Si interface diffusion at the Cu(111) ∥ TaN(0001) CSL interface (WC-type TaN, N termination), 4:3 lattice match, 30° rotation, strains of -0.6% and -0.6% in TaN / GGA-PBEsol (remark: the same calculation in r2SCAN missed its lab check; an idealized interface) / Si_Cu–V_Cu pair migration barrier along [-101] 0.90 eV / Si_Cu–V_Cu pair migration barrier along [1-21] 0.90 eV